Al3P2Sb [Cm]; DFT-PBEsol; calculated band gap: 0.49 eV
Cd5SSeTe3 [R3m]; mTASK; calculated band gap: 1.58 eV